Computed values

Compound & Space group & System & Theory & Remark & Result \\
\hline
Sn diffusion along the Σ9 (221)[1-10] STGB in fcc Rh & - & - & RPBE & the same calculation in r2SCAN missed its lab check & relative energy of substitutional Sn, referenced to the most stable Sn state there 0.00 eV; energy difference between the substitutional Sn–vacancy pair on Rh sites and the most stable state of Sn there 0.42 eV; energy penalty for Sn as an interstitial or interstitialcy relative to its most stable state there 1.72 eV \\
amorphous In-Ga-Zn oxide (In:Ga:Zn = 1:2:1) & - & O atom (neighbours Ga at 1.79 Å (which has 4 O), In at 2.03 Å (4 O), Zn at 2.12 Å (4 O); 2.84 Å from the defect) at interstitial H (charge -1; as H on metal; nearest metals Ga at 1.7 Å, In at 2.1 Å, Zn at 3.5 Å, Ga at 3.6 Å and Ga at 3.8 Å) & DFT-r2SCAN & such values missed their lab check; a learned potential made the glass; usually not the lowest form at this charge; includes a lasting rearrangement of the glass & C_Q(¹⁷O) 4.60 MHz; η_Q 0.83 \\
α-cristobalite SiO2(101) with 4.9 Q³ silanols/nm² & - & C atom (in C8H23OSb2Si2; bonded to 3 H and Si; one of 6 alike) of the adsorbed product of the step O-Sb(OEt)2* + Sb(SiMe3)3 → O-Sb(OEt)(Sb(SiMe3)2)* + SiMe3(OEt) (earlier: Sb(OEt)3 binds at O-H and loses OEt as EtOH), at a coverage of 0.61/nm² & PBEsol ΔSCF on r2SCAN+rVV10 geometries & its lab check passed, but had no case like this; the product may have lower forms; less sure, as electrons probably drifted into a level that the hole pulls down & C 1s BE (vs. E_vac of the adsorbate-free surface, one-point calibration to experiment) 289.86 eV \\
vitreous GeSe & - & reaction Ge-Se + NH3 → Ge-NH2 + H-Se of one molecule with one Ge-Se bond, with the molecule sitting beside a single 2.51 Å bond picked because its product lies low, unreacted, with 3 Se on the attacked Ge and 2 Ge on the leaving Se at 101° to the bond & r2SCAN+rVV10 & a learned potential made the glass & attacked-Ge Bader charge 0.87 e; leaving Se Bader charge -0.68 e; AIM charge on the nitrogen atom from the reactant molecule -1.27 e; Bader charge q(H) of the transferred atom 0.44 e \\
cubic Sc2O3 & Ia-3 & F on O's site next to interstitial H, charge 0, C1 symmetry, atom: the defect's F, with 4 Sc and 1 O as neighbours & DFT-r2SCAN & - & largest eigenvalue of the on-site force-constant matrix (all other atoms held fixed) 10.2 eV/Å²; on-site force constant along the intermediate principal axis (all other atoms fixed) 6.20 eV/Å²; minimum principal value of the onsite force-constant tensor Φ_ii (all other atoms clamped) 3.31 eV/Å² \\
a-Ta2O5 (4.7 OH/nm²) & - & C atom (in C6H16HfN2; bonded to 2 H, N and C; one of 2 alike) of the adsorbed product of the step O-H* + O-Hf(NEtMe)3* → (O)2Hf(NEtMe)2* + HNEtMe (earlier: Hf(NEtMe)4 binds at O-H and loses NEtMe as HNEtMe), at a coverage of 0.79/nm² & PBEsol ΔSCF on r2SCAN+rVV10 geometries & its lab check passed, but had no case like this; one small patch, and a learned potential made the glass; the surface is metastable, as it has a lower form; the product may have lower forms & C 1s BE (vs. E_vac of the adsorbate-free surface, one-point calibration to experiment) 290.37 eV \\
excess P atom in non-crystalline Ta4N & - & optimized from starting points in the largest free-volume pockets, avg. over sites & RPBE on r2SCAN geometries & the same calculation in r2SCAN missed its lab check; a learned potential made the glass; single hops understate the barrier to diffusion & smallest single-jump activation barrier 2.03 eV; E_sol(TS) of the lowest-barrier hop, ref. bulk P -0.17 eV \\
an extra Rh atom in amorphous Al2SiO5 & - & charge 0, mean over cells' lowest sites & DFT-r2SCAN & not checked against measurements; a learned potential made the glass & insertion energy relative to bulk Rh 2.94 eV; solution energy referenced to the isolated Rh atom -2.47 eV \\
ordered Hf0.5Zr0.5O2 & Pc, #7 & Co_{Hf} center, polar orthorhombic phase, Hf and Zr in alternate (001) planes, charge +1, spin 1, about C1 symmetry, nucleus: O with 1 Co at 1.88 Å, 1 Hf at 2.14 Å and 2 Zr at 2.15 to 2.30 Å, 1.88 Å from the atom with the most spin & r2SCAN on HSE06 geometries & a lower, rearranged state exists; the ground state is unsure; in a test radical the isotropic part was over 25% off the all-electron value & ¹⁷O isotropic hyperfine coupling constant 1.81 MHz; electron–nuclear dipolar coupling constant T for ¹⁷O (A∥ = A_iso + 2T) 2.73 MHz \\
hydroxylated α-Al2O3(0001) surface with 15.3 bridging OH groups per nm² & - & O atom (in C4H10AlO2; bonded to C and Al; one of 2 alike) of the adsorbed product of the step O-AlMe(OiPr)* + H2O2 → O-Al(OMe)(OiPr)* + H2O (earlier: AlMe2(OiPr) monomer binds at O-H and loses Me as CH4), at a coverage of 0.73/nm² & HSE06 ΔSCF on r2SCAN+rVV10 geometries & not checked against measurements; the product may have lower forms & ΔE_B(O 1s) relative to gas-phase Al(CH3)2(OiPr) (O bonded to C and Al) -1.79 eV \\
Mg on Hf's site in a stack of monoclinic HfO2(010) between Mo(110) electrodes & - & 2.8 Å from the electrode's outer plane at interface 1, at a site bonded to 1 Mo + 5 O, 9.4×10¹³ per cm² & DFT-r2SCAN & one site in one model; includes another atom's leaving its site; not checked against measurements & E_f at the electrode's Fermi level vs. hcp Mg and hcp Hf 1.25 eV \\
reaction Ir(CH2CHCHCH2)(Cp)* → Ir(CH2CHCCH2)(Cp)* + H* on Ir(111) precovered with 5.6 NH per nm² & - & 1.61 nm² surface supercell & harmonic transition-state theory on RPBE//rev-vdW-DF2 & the layer rearranges into a lower form than its reference; the layer has a lower arrangement that the search missed; counts from the reactant's rearranged layer; the top may be too high, as its layer is in a higher form than the reactant's; the search may have missed a lower arrangement of the layer; may be too fast, as any rise to the separated fragments isn't counted; the reactant is unbound in this method, so this means little & log10 k_f(200 °C) in s⁻¹ -3.7; log10 k_f(300 °C) in s⁻¹ -0.9; log10 k_f(400 °C) in s⁻¹ 1.1 \\
aqueous deprotonation reaction [Mg(C6H5O2)(H2O)4]⁺ → [Mg(C6H4O2)(H2O)4] + H⁺ & - & ligand, in any protonation state: catecholate & PBE0-D3(BJ)/SMD//B3LYP-D4 with 12 explicit outer waters & the same calculation in ωB97M-V/SMD missed its lab check; the method's mean absolute error on like measurements is 2.2 log units & pK_a at 25 °C 5.7 \\
reaction Al(N(CH3)2)(EtCp)* → Al(N(CH3)2)* + (EtCp)* on Al-terminated NiAl(100) & - & - & RPBE//rev-vdW-DF2 & an adsorbate's ring lies on the surface, and has nearly left its metal; the barrier may be far too high, as the top wasn't joined to the reactant; no saddle, as the path falls straight to the products & peak energy of the proposed reaction pathway with respect to the adsorbed reactant 0.43 eV \\
ZnO & - & Pt_{Zn} center, total magnetic moment 2 μB for q = +2 and 1 μB for q = +1 & HISS & the spin is unsure; this method missed its lab check & (1+/2+) thermodynamic transition level above the valence band edge 1.06 eV; (1+/2+) thermodynamic transition level below the conduction band edge 2.40 eV \\
amorphous-phase In2O3 & - & O atom (bonded to 3 In at 2.11 Å), pristine, quenched model 6 & DFT-r2SCAN & such values missed their lab check; a learned potential made the glass & C_Q(¹⁷O) 5.98 MHz; η_Q 0.40 \\